Simulation summary

DFT-r2SCAN run on Al substituting for Si at the (011) twin boundary in C54 TiSi2, substituting for Si 1.1 Å from the boundary plane, one solute atom per 1.13 nm², with a the shortest axis and c the longest (remark: not checked against measurements) finished: E_seg relative to a substitutional site in bulk TiSi2 (negative if bound) = 0.04 eV